First-principles data

- SrZnGa$_2$Al intermetallic in I-4m2, no. 119: DFT-r2SCAN reflectance (450 nm) 54 %, reflectance (550 nm) 58 %, reflectance (633 nm) 51 %, reflectance (650 nm) 50 %
- GaIr$_2$NiZn$_2$Zr$_3$ in Amm2, no. 38: DFT-r2SCAN reflectance (450 nm) 55 %, reflectance (550 nm) 55 %, reflectance (633 nm) 53 %, reflectance (650 nm) 52 %
- BNi$_4$P in P4/mmm, no. 123: DFT-r2SCAN reflectance (450 nm) 49 %, reflectance (550 nm) 52 %, reflectance (633 nm) 58 %, reflectance (650 nm) 58 %
- BaMg2Pd3 in P6/mmm: DFT-r2SCAN reflectance (450 nm) 54 %, reflectance (550 nm) 55 %, reflectance (633 nm) 62 %, reflectance (650 nm) 64 %
- LiCu$_6$Al intermetallic in P-6m2, no. 187: DFT-r2SCAN reflectance (450 nm) 62 %, reflectance (550 nm) 74 %, reflectance (633 nm) 82 %, reflectance (650 nm) 83 %
- ZrAuZnSn intermetallic in Pmmm, no. 47: DFT-r2SCAN reflectance (450 nm) 51 %, reflectance (550 nm) 54 %, reflectance (633 nm) 49 %, reflectance (650 nm) 49 %
- K$_4$Y$_3$ThS$_8$ (potassium yttrium thorium sulfide) in R-3m, no. 166: r²SCAN+rVV10 reflectance (450 nm) 16 %, reflectance (550 nm) 13 %, reflectance (633 nm) 10 %, reflectance (650 nm) 9 %
- Y$_2$Cu$_4$Ga$_3$Al intermetallic in P-4m2, no. 115: DFT-r2SCAN reflectance (450 nm) 42 %, reflectance (550 nm) 43 %, reflectance (633 nm) 67 %, reflectance (650 nm) 70 %